Task: estimate the r2SCAN shifted to the HSE06 gap result for ScNaCs₂H₆ [Fm3̄m].
Answer: refractive index n (λ → ∞) 1.76, high-frequency relative permittivity 3.11, refractive index at 589 nm 1.81, Abbe value 20, E_onset (direct absorption, α = 1/μm) 4.22 eV and theoretical offset of the absorption onset above the band gap 0.01 eV

Task: estimate the r2SCAN+rVV10 shifted to the HSE06 gap result for InCsCl₂ [C2/m].
Answer: refractive index n (λ → ∞) 1.90, high-frequency relative permittivity 3.62, refractive index at 589 nm 1.99, optical anisotropy Δn in the long-wavelength limit 0.044, birefringence Δn at 589 nm 0.064 and Abbe value 14

Q: What does r2SCAN shifted to the HSE06 gap give for ThAs₈O₁₈ [C2/c]?
A: The refractive index n (λ → ∞) is 1.80, the high-frequency relative permittivity is 3.25, the refractive index at 589 nm is 1.83, the optical anisotropy Δn in the long-wavelength limit is 0.034, the birefringence Δn at 589 nm is 0.038 and the Abbe value is 38.

Task: estimate the r2SCAN shifted to the HSE06 gap result for Co₂Ge₃Se₃ [R3̄].
Answer: refractive index n (λ → ∞) 3.92, high-frequency relative permittivity 15.4, refractive index at 589 nm 5.07, optical anisotropy Δn in the long-wavelength limit 0.008, birefringence Δn at 589 nm 0.022 and E_onset (direct absorption, α = 1/μm) 1.35 eV